Crystal, Space group, System, Method, Remark, Result
ScCu2Si2, I4/mmm, "(001) top surface, current along [100], single crystal with fully diffuse surfaces", r2SCAN + a Boltzmann size-effect model, not checked against measurements; its bulk resistivity comes from a calculation that missed its lab check, "295 K resistivity of a square nanowire, 5 nm × 5 nm cross-section 47.8 μΩ·cm; 295 K resistivity of a square nanowire, 10 nm × 10 nm cross-section 28.5 μΩ·cm; 295 K resistivity of a square nanowire, 20 nm × 20 nm cross-section 18.6 μΩ·cm"
dipolar dissociation (DD) channel e⁻ + SiClI → Cl⁻ + [SiI]⁺ + e⁻ (gas phase), -, -, ωB97M-V//ωB97X-D3(BJ), not checked against measurements, thermochemical threshold Eth(0 K) 7.90 eV
isolated neutral Mg–Zr atom pair, -, "lowest electronic state found, relative to the separated-atom limit", scalar-relativistic ωB97M-V, not checked against measurements, interaction potential at an internuclear distance of 0.2 Å 9052.5 eV; interaction potential at an internuclear distance of 0.25 Å 5611.1 eV; interaction potential at an internuclear distance of 0.3 Å 3654.8 eV; interaction potential at an internuclear distance of 0.35 Å 2501.6 eV; interaction potential at an internuclear distance of 0.4 Å 1790.0 eV; interaction potential at an internuclear distance of 0.45 Å 1322.9 eV
clean Cu(111) surface, -, "reaction HfCp2Me2 → HfC11H13* + CH3* (HfCp2Me2 = bis(cyclopentadienyl)dimethylhafnium), at a gas pressure of 10 Pa, in a 0.88 nm² simulation cell", transition-state theory on optB88-vdW//r2SCAN+rVV10, "r2SCAN+rVV10 missed its lab check on sticking probabilities; crowded by its periodic images; from a constrained structure, not a true saddle; the product can fall back, so it assumes a further step that takes 1 s; with estimated vibrations", "log10 of the site-normalized net reaction rate in s⁻¹ at 150 °C, with competing channels neglected -7.9; log10 of the site-normalized net reaction rate in s⁻¹ at 250 °C, with competing channels neglected -9.1; log10 of the site-normalized net reaction rate in s⁻¹ at 350 °C, with competing channels neglected -9.9; log10 of the site-normalized net reaction rate in s⁻¹ at 450 °C, with competing channels neglected -10.5"
"Si–O bond-breaking reaction with two HF in aqueous etching of SiO2, modeled by the SiF3-OSiH3 cluster", -, "3 additional explicit water molecules, 1 M preassociated etchant, associative pathway", ωB97M-V/SMD//B3LYP-D4, this method missed its lab check, ΔGPC relative to isolated reactants (T = 25 °C) -2.8 kJ/mol
a-SiO2 in the dried state (surface concentration of free OH: 1.4/nm²) with Si sites that are strained and exposed, -, "reaction aniline → NHPh* + H* (by N-H scission, opening one of the surface's Si-O bonds), at a gas pressure of 10 Pa, in a 1.45 nm² simulation cell", transition-state theory on r2SCAN+rVV10, this method missed its lab check on sticking probabilities; one patch of a glass that a learned potential made; the slab has a lower form, "activation energy of the reaction from the adsorbed state, from the local Arrhenius slope at 250 °C 0.59 eV; log10 of the frequency factor for reaction of the adsorbed molecule in s⁻¹ at 250 °C 13.1; base-10 logarithm of the unimolecular rate constant from the adsorbed state in s⁻¹ at 250 °C 7.4; log10(k_rev/s⁻¹) at 250 °C 4.4; log10 of forward reaction events per site per second at 250 °C, disregarding the reverse reaction 4.4"
"AlN with 8.33% cation-site In doping in the layered-hexagonal (h-BN-type) phase, layers held planar", -, "epitaxially strained to the (0001) plane of the wurtzite phase at +1% biaxial strain, single Al44In4N48 SQS", HSE06 on r2SCAN+rVV10 geometries, not checked against measurements, "valence band offset (this phase's VBM minus the wurtzite film's, aligned on the anions) 1.19 eV; anion-aligned CBM shift from the wurtzite film 0.74 eV"
rupture of the Zr–N bond of Zr(OH)3-NH2 (a molecular model of the oxidised surface of zirconium nitride) by the HF2⁻ anion in water, -, "plus 3 explicit H2O, etchant conc. 1 M, route beginning with attachment of the incoming group to the metal", B3LYP-D4/C-PCM, "this method missed its lab check; the metal has fewer neighbors than in many solids, so may react far more easily than its film; the metal may hold too few waters; ωB97M-V's barriers on metals are below measured ones", Gibbs free energy increase at 25 °C between the two points that define the ωB97M-V barrier 49.8 kJ/mol